Formula; Space group; Functional; Result
orthorhombic CsYZnSe3; #63; r2SCAN+rVV10; "C11 71.0 GPa; C12 16.3 GPa; C13 11.9 GPa; C22 38.2 GPa; C23 11.9 GPa; C33 86.5 GPa"
monoclinic KMoSbO5; #14; DFT (r2SCAN); C46 7.2 GPa